DFT results

[r2SCAN+rVV10] H2O adsorbed on α-quartz SiO2(10-10) with 7.6 vicinal silanols per nm², molecular adsorption, coverage 0.76 nm⁻²: E_def(surface) = 0.21 eV, adsorbate deformation energy = 0.01 eV, adsorbate-surface interaction energy relative to the deformed fragments = -0.87 eV, E_ads,nl (nonlocal dispersion part of the adsorption energy) = -0.09 eV, adsorption-induced change in zero-point energy = 0.11 eV, highest harmonic wavenumber of the adsorbate = 3843 1/cm
[r2SCAN+rVV10] H2O adsorbed on GaN(0001), with three F for every four top Ga atoms, coverage 0.95 per nm², intact (remark: the slab has an unscreened polarization field; a bond of the surface opens): E_def(surface) = 0.67 eV, adsorbate deformation energy = 0.08 eV, adsorbate-surface interaction energy relative to the deformed fragments = -2.69 eV, E_ads,nl (nonlocal dispersion part of the adsorption energy) = -0.12 eV, adsorption-induced change in zero-point energy = 0.13 eV, highest harmonic wavenumber of the adsorbate = 3375 1/cm
[r2SCAN+rVV10] GaEt3 adsorbed on Ge(100)-(2×1), with one H on each dimer atom, molecular adsorption, coverage 0.78 nm⁻²: E_def(surface) = 0.02 eV, adsorbate deformation energy = 0.08 eV, adsorbate-surface interaction energy relative to the deformed fragments = -0.77 eV, E_ads,nl (nonlocal dispersion part of the adsorption energy) = -0.45 eV
[r2SCAN+rVV10] AsH₃ on the hydroxylated (001) facet of anatase-phase TiO₂ carrying 4.7 terminal OH groups per nm², molecular adsorption, coverage 0.78 nm⁻² (remark: the real surface's reconstruction is left out): E_def(surface) = 0.02 eV, adsorbate deformation energy = 0.01 eV, adsorbate-surface interaction energy relative to the deformed fragments = -0.37 eV, E_ads,nl (nonlocal dispersion part of the adsorption energy) = -0.12 eV, adsorption-induced change in zero-point energy = 0.04 eV, highest harmonic wavenumber of the adsorbate = 2249 1/cm
[r2SCAN+rVV10] iPrOH adsorbed on bare monoclinic ZrO2(-111), molecular adsorption, coverage 0.75 nm⁻²: E_def(surface) = 0.41 eV, adsorbate deformation energy = 0.15 eV, adsorbate-surface interaction energy relative to the deformed fragments = -2.12 eV, E_ads,nl (nonlocal dispersion part of the adsorption energy) = -0.33 eV
[r2SCAN+rVV10] Cl₂ adsorbed on TiN(111) terminated by a complete O layer on the sites of the next N layer, molecular adsorption, coverage 1.08 nm⁻² (remark: an idealized termination; at best metastable, as a reacted form is lower in r2SCAN+rVV10): E_def(surface) = 0.00 eV, adsorbate deformation energy = 0.00 eV, adsorbate-surface interaction energy relative to the deformed fragments = -0.25 eV, E_ads,nl (nonlocal dispersion part of the adsorption energy) = -0.18 eV, adsorption-induced change in zero-point energy = 0.01 eV, highest harmonic wavenumber of the adsorbate = 552 1/cm
[r2SCAN+rVV10] SiHMe3 adsorbed on Si(110), with one H on each top Si atom, molecular adsorption, coverage 0.80 nm⁻²: E_def(surface) = 0.00 eV, adsorbate deformation energy = 0.00 eV, adsorbate-surface interaction energy relative to the deformed fragments = -0.27 eV, E_ads,nl (nonlocal dispersion part of the adsorption energy) = -0.21 eV
[r2SCAN+rVV10] Hf(NMe2)4 adsorbed on β-Si3N4(0001) with 6.0 NH2 and 6.0 NH per nm², molecular adsorption, coverage 0.67 nm⁻²: E_def(surface) = 0.02 eV, adsorbate deformation energy = 0.06 eV, adsorbate-surface interaction energy relative to the deformed fragments = -1.00 eV, E_ads,nl (nonlocal dispersion part of the adsorption energy) = -0.60 eV
[r2SCAN+rVV10] hexafluoroacetylacetone (enol) adsorbed on bare β-Ga2O3(010), molecular adsorption, coverage 0.73 nm⁻² (remark: the surface is metastable, as it has a lower form; at best metastable, as a reacted form is lower in r2SCAN+rVV10; a bond of the surface opens): E_def(surface) = 3.22 eV, adsorbate deformation energy = 2.54 eV, adsorbate-surface interaction energy relative to the deformed fragments = -8.29 eV, E_ads,nl (nonlocal dispersion part of the adsorption energy) = -0.57 eV
[r2SCAN+rVV10] SnCl4 adsorbed on amorphous Al2O3 with 7.2 OH per nm², coverage 0.90 per nm², intact (remark: one small patch, and a learned potential made the glass; the surface is metastable, as it has a lower form): E_def(surface) = 0.70 eV, adsorbate deformation energy = 1.04 eV, adsorbate-surface interaction energy relative to the deformed fragments = -3.35 eV, E_ads,nl (nonlocal dispersion part of the adsorption energy) = -0.60 eV, adsorption-induced change in zero-point energy = 0.03 eV, highest harmonic wavenumber of the adsorbate = 359 1/cm
[r2SCAN+rVV10] SiMe3F adsorbed on bare Co(0001), molecular adsorption, coverage 1.19 nm⁻² (remark: at best metastable, as a reacted form is lower in r2SCAN+rVV10): E_def(surface) = 0.03 eV, adsorbate deformation energy = 0.02 eV, adsorbate-surface interaction energy relative to the deformed fragments = -0.59 eV, E_ads,nl (nonlocal dispersion part of the adsorption energy) = -0.36 eV
[r2SCAN+rVV10] Pt(MeCp)Me3 adsorbed on hydroxylated hexagonal La2O3(0001), with 10.0 OH per nm², molecular adsorption, coverage 0.83 nm⁻² (remark: one of several forms of this termination; the surface is metastable, as it has a lower form): E_def(surface) = 0.03 eV, adsorbate deformation energy = 0.03 eV, adsorbate-surface interaction energy relative to the deformed fragments = -0.88 eV, E_ads,nl (nonlocal dispersion part of the adsorption energy) = -0.54 eV
[r2SCAN+rVV10] SiH3(NMe2) adsorbed on hydroxylated rutile SnO2(110), with 4.7 terminal OH and 4.7 bridging OH per nm², molecular adsorption, coverage 0.78 nm⁻²: E_def(surface) = 0.68 eV, adsorbate deformation energy = 0.10 eV, adsorbate-surface interaction energy relative to the deformed fragments = -1.44 eV, E_ads,nl (nonlocal dispersion part of the adsorption energy) = -0.33 eV
[r2SCAN+rVV10] WF₆ adsorbate on a hydroxylated monoclinic HfO₂(001) surface with a bridging OH coverage of 7.6 per nm², molecular adsorption, coverage 0.95 nm⁻²: E_def(surface) = 1.17 eV, adsorbate deformation energy = 2.77 eV, adsorbate-surface interaction energy relative to the deformed fragments = -5.57 eV, E_ads,nl (nonlocal dispersion part of the adsorption energy) = -0.47 eV
[r2SCAN+rVV10] SiMe3(NMe2) adsorbed on bare Cu(111), coverage 1.14 per nm², intact: E_def(surface) = 0.15 eV, adsorbate deformation energy = 0.20 eV, adsorbate-surface interaction energy relative to the deformed fragments = -1.27 eV, E_ads,nl (nonlocal dispersion part of the adsorption energy) = -0.62 eV
[r2SCAN+rVV10] SiMe3(NMe2) adsorbed on a free sheet of graphene, molecular adsorption, coverage 0.77 nm⁻²: E_def(surface) = 0.00 eV, adsorbate deformation energy = 0.01 eV, adsorbate-surface interaction energy relative to the deformed fragments = -0.54 eV, E_ads,nl (nonlocal dispersion part of the adsorption energy) = -0.36 eV
[r2SCAN+rVV10] HNEtMe adsorbed on a free monolayer of MoS2, coverage 0.72 per nm², intact: E_def(surface) = 0.00 eV, adsorbate deformation energy = 0.01 eV, adsorbate-surface interaction energy relative to the deformed fragments = -0.41 eV, E_ads,nl (nonlocal dispersion part of the adsorption energy) = -0.28 eV
[r2SCAN+rVV10] W(110) with adsorbed TiBr₄ and no other surface species or termination layer, molecular adsorption, coverage 0.88 nm⁻² (remark: partly dissociated, with a bond stretched by over 18%; at best metastable, as a reacted form is lower in r2SCAN+rVV10): E_def(surface) = 0.30 eV, adsorbate deformation energy = 4.78 eV, adsorbate-surface interaction energy relative to the deformed fragments = -9.44 eV, E_ads,nl (nonlocal dispersion part of the adsorption energy) = -1.00 eV, adsorption-induced change in zero-point energy = 0.00 eV, highest harmonic wavenumber of the adsorbate = 295 1/cm
[r2SCAN+rVV10] H₂ on the 0.25 ML hcp-O (2×2) precovered Ru(0001) surface, molecular adsorption, coverage 0.99 nm⁻² (remark: partly dissociated, with a bond stretched by over 18%): E_def(surface) = 0.05 eV, adsorbate deformation energy = 0.26 eV, adsorbate-surface interaction energy relative to the deformed fragments = -1.01 eV, E_ads,nl (nonlocal dispersion part of the adsorption energy) = -0.09 eV, adsorption-induced change in zero-point energy = 0.11 eV, highest harmonic wavenumber of the adsorbate = 2639 1/cm
[r2SCAN+rVV10] SiMeCl3 adsorbed on Si0.5Ge0.5(100)-(2×1), with one H on each dimer atom, molecular adsorption, coverage 0.82 nm⁻² (remark: one random arrangement of the alloy): E_def(surface) = 0.01 eV, adsorbate deformation energy = 0.00 eV, adsorbate-surface interaction energy relative to the deformed fragments = -0.34 eV, E_ads,nl (nonlocal dispersion part of the adsorption energy) = -0.29 eV
[r2SCAN+rVV10] SiHCl₃ on the bare NiAl(110) surface, molecular adsorption, coverage 1.08 nm⁻² (remark: at best metastable, as a reacted form is lower in r2SCAN+rVV10): E_def(surface) = 0.00 eV, adsorbate deformation energy = 0.00 eV, adsorbate-surface interaction energy relative to the deformed fragments = -0.35 eV, E_ads,nl (nonlocal dispersion part of the adsorption energy) = -0.27 eV, adsorption-induced change in zero-point energy = 0.01 eV, highest harmonic wavenumber of the adsorbate = 2298 1/cm
[r2SCAN+rVV10] NH2 adsorbed on AlN(0001), with NH2 on three in four of the top Al atoms and NH3 on the rest, molecular adsorption, coverage 1.00 nm⁻² (remark: the slab has an unscreened polarization field): E_def(surface) = 0.04 eV, adsorbate deformation energy = 0.00 eV, adsorbate-surface interaction energy relative to the deformed fragments = -0.27 eV, E_ads,nl (nonlocal dispersion part of the adsorption energy) = -0.09 eV, adsorption-induced change in zero-point energy = 0.07 eV, highest harmonic wavenumber of the adsorbate = 3462 1/cm
[r2SCAN+rVV10] NH₃ on the bare ZrN(100) surface, molecular adsorption, coverage 0.73 nm⁻² (remark: the program warned about an electronic state): E_def(surface) = 0.05 eV, adsorbate deformation energy = 0.00 eV, adsorbate-surface interaction energy relative to the deformed fragments = -1.07 eV, E_ads,nl (nonlocal dispersion part of the adsorption energy) = -0.17 eV, adsorption-induced change in zero-point energy = 0.08 eV, highest harmonic wavenumber of the adsorbate = 3549 1/cm
[r2SCAN+rVV10] DMA on clean Ti(0001), molecular adsorption, coverage 0.84 nm⁻² (remark: the slab's magnetism is unchecked; the slab's magnetism is probably much exaggerated): E_def(surface) = 0.19 eV, adsorbate deformation energy = 0.03 eV, adsorbate-surface interaction energy relative to the deformed fragments = -1.37 eV, E_ads,nl (nonlocal dispersion part of the adsorption energy) = -0.27 eV